Simulation summary

r2SCAN+rVV10 run on Pt2KB (P4/mmm, #123) finished: ρ = 8.43 g/cm3, cohesive energy per atom = 5.09 eV atom⁻¹, density of states at the Fermi level = 0.277 per eV per atom
derived from HSE06, and from the study of doping limits (r2SCAN, against HSE06's band edges) run on Zn4AsS2Br (I-4) finished: width of the Fermi-level window between the doping limits = 0.70 eV
r²SCAN run on TaO2F (P3121, #152) finished: net magnetic moment μ = 0.0 Bohr magnetons per atom
PBEsol run on Cu4NaSb (F-43m, #216) finished: shear modulus G = 52 GPa, Young's modulus E = 133 GPa
r2SCAN+rVV10 run on Sn4Bi2SiO13 (C2/c, #15), (40-1) surface plane finished: surface formation energy = 1.2 J/m2
r²SCAN run on Sn9Pd6Zr5 (R3m, #160) finished: compression modulus = 92 GPa
r2SCAN, against HSE06's band edges run on AlLaSrGeO6 (R3, #146), Au interstitial defect finished: donor level below the CBM = 1.64 eV, acceptor CTL w.r.t. VBM = 3.61 eV, min(ET − EV, EC − ET) for the deepest defect level = 1.91 eV
the study of doping limits (r2SCAN+rVV10, against HSE06's band edges) run on Ca8Sr3Ba5Si8 (Pm, #6) finished: depth of the n-type pinning level below the bottom of the conduction band = -0.79 eV
r²SCAN run on CsNO2 (P3121, #152) finished: atomic volume = 20 Å³ per atom
r²SCAN run on AlHfTaO6 (Pbcn) finished: compression modulus = 247 GPa
r²SCAN run on Re3TaSc2 (R-3m, #166), (10-11) surface plane finished: WF = 3.0 eV
PBEsol run on Th2GeTe (R-3m, #166) finished: atomic volume = 29 Å³ per atom
r2SCAN+rVV10 run on AlNaGeTe4 (I-4, #82) finished: net magnetic moment μ = 0.0 Bohr magnetons per atom
r2SCAN+rVV10 run on AlKSi3CS6 (R3m, #160) finished: heat of formation = -0.8 eV atom⁻¹
r2SCAN+rVV10 run on Cs2MnAl(CN)6 (Fm-3m) finished: ρ = 3.31 g/cm3, decomposition energy ΔEd (compound minus competing phases) = 39 meV atom⁻¹, cohesive energy per atom = 5.69 eV atom⁻¹
r²SCAN run on VMn (Pm-3m), no spin finished: compression modulus = 261 GPa